First-principles data

r²SCAN predicts that rhombohedral VCu3Te3S (#160) has a highest infrared-active longitudinal optical mode frequency of 425 cm^-1.
r2SCAN with spin–orbit coupling predicts that monoclinic yttrium scandium indium telluride Y2ScIn3Te6 (#12) (remark: The undoped crystal's own electrons and holes change the coefficient by 10 μV/K or more up to 10¹⁹ per cm³ at 300 K, up to 10¹⁹ at 600 K and up to 10²⁰ at 900 K, and the second set's often at heavier doping and lower temperature too. Those values, of which some even have their sign reversed, hang on the overlap, and on giving electrons and holes the same relaxation time. r2SCAN can close a real gap. HSE06 gives these bands no gap) has a Seebeck coefficient S (undoped, DOS scattering, 300 K) of 72 μV/K, a Seebeck coefficient S (undoped, DOS scattering, 600 K) of 51 μV/K and a Seebeck coefficient S (undoped, DOS scattering, 900 K) of 45 μV/K.
HSE06 with spin–orbit coupling gives electrons in tetragonal calcium tin telluride Ca3SnTe4 (#123) a S at carrier concentration 1e+18 cm⁻³ and T = 300 K of -382 μV/K, a S at carrier concentration 1e+19 cm⁻³ and T = 300 K of -194 μV/K and a S at carrier concentration 1e+20 cm⁻³ and T = 300 K of -66 μV/K.
r2SCAN with spin–orbit coupling predicts that holes in tetragonal hafnium zirconium nickel antimonide HfZr2Ni4Sb4 (#121) (remark: The undoped crystal's own electrons and holes change the coefficient by 10 μV/K or more up to 10¹⁸ per cm³ at 600 K and up to 10¹⁹ at 900 K, and the second set's often at heavier doping and lower temperature too. Those values, of which some even have their sign reversed, hang on the gap, and on giving electrons and holes the same relaxation time. HSE06 gives these bands a gap of 0.82 eV) has a S at carrier concentration 1e+18 cm⁻³ and T = 600 K of 663 μV/K, a S at carrier concentration 1e+19 cm⁻³ and T = 600 K of 530 μV/K, a S at carrier concentration 1e+20 cm⁻³ and T = 600 K of 335 μV/K and a S at carrier concentration 1e+21 cm⁻³ and T = 600 K of 156 μV/K.
r²SCAN gives tetragonal Be4Te3Se (#115) (at 600 K) a κ_lat of 18 W/mK, an isotopically pure κph of 21 W/mK, a κph with boundary scattering for 100 nm grains of 10 W/mK, a lattice heat diffusivity of 9.7 mm²/s, a CV of 1.85 MJ/(m³ K) and a specific-heat-weighted anharmonic phonon linewidth in percent of frequency of 1.1.
HSE06 with spin–orbit coupling gives electrons in Ba3Ga2HfO8 (P-3m1) a S at carrier concentration 1e+18 cm⁻³ and T = 900 K of -524 μV/K, a S at carrier concentration 1e+19 cm⁻³ and T = 900 K of -327 μV/K and a S at carrier concentration 1e+20 cm⁻³ and T = 900 K of -148 μV/K.
r2SCAN with spin–orbit coupling gives holes in Rb2PtCl6 (Fm-3m) a maximum PF/τ at 300 K of 13 ×10¹⁰ W/(m K² s), a maximum PF/τ at 600 K of 15 ×10¹⁰ W/(m K² s) and a maximum PF/τ at 900 K of 14 ×10¹⁰ W/(m K² s).
r²SCAN predicts that rhombohedral cesium potassium aluminum fluoride Cs2KAl3F12 (#166) has a percentage lattice strain Δa/a at 1% volume dilatation of 0.21 and a percent c-axis strain at 1% volumetric strain of 0.58.
r2SCAN+U predicts that rhodochrosite (manganese(II) carbonate) (#167) (at 300 K) has a cutoff frequency for 50% of the phonon heat transport of 94 cm^-1 and a cutoff frequency for 90% of the phonon heat transport of 209 cm^-1.
r2SCAN+U gives SrMoF7 (P21) a vibrational Helmholtz energy A_vib at 50 K of 53 meV/atom, a vibrational Helmholtz energy A_vib at 100 K of 50 meV/atom, a vibrational Helmholtz energy A_vib at 200 K of 37 meV/atom, a vibrational Helmholtz energy A_vib at 298 K of 15 meV/atom, a vibrational Helmholtz energy A_vib at 600 K of -90 meV/atom and a vibrational Helmholtz energy A_vib at 1000 K of -287 meV/atom.
r2SCAN with spin–orbit coupling gives holes in Ba2NF (R-3m) (remark: The undoped crystal's own electrons and holes change the coefficient by 10 μV/K or more up to 10¹⁹ per cm³ at 900 K, and the second set's often at heavier doping and lower temperature too. Those values, of which some even have their sign reversed, hang on the gap, and on giving electrons and holes the same relaxation time. r2SCAN usually makes a gap too narrow. HSE06 gives these bands a gap of 1.89 eV) a maximum PF/τ at 300 K of 24 ×10¹⁰ W/(m K² s), a maximum PF/τ at 600 K of 28 ×10¹⁰ W/(m K² s) and a maximum PF/τ at 900 K of 30 ×10¹⁰ W/(m K² s).
HSE06 with spin–orbit coupling predicts that holes in D022 niobium trialuminide (#139) has a S at carrier concentration 1e+18 cm⁻³ and T = 600 K of 8 μV/K, a S at carrier concentration 1e+19 cm⁻³ and T = 600 K of 8 μV/K, a S at carrier concentration 1e+20 cm⁻³ and T = 600 K of 11 μV/K and a S at carrier concentration 1e+21 cm⁻³ and T = 600 K of 43 μV/K.
r²SCAN gives L12 Pt3Er a 1D u_rms(Er) at 298 K of 0.065 Å and a 1D u_rms(Pt) at 298 K of 0.066 Å.
r2SCAN+rVV10 predicts that HgVO3 (P-1) has a calculated smallest direct gap of 2.31 eV and a bandgap calculated with spin–orbit coupling (SOC) of 2.07 eV.
r2SCAN with spin–orbit coupling predicts that trigonal Ga2Ca2Se2S3 (#164) has an undoped a-axis Seebeck coefficient at 900 K of -576 μV/K and a Seebeck coefficient Sc of the undoped material at 900 K of -697 μV/K.
r²SCAN gives orthorhombic tungstic oxide (#19) (remark: signs depend on the cell's orientation) a piezoelectric stress coefficient e14 of 0.33 C/m², a piezoelectric stress coefficient e25 of -0.20 C/m² and a piezoelectric stress coefficient e36 of 0.06 C/m².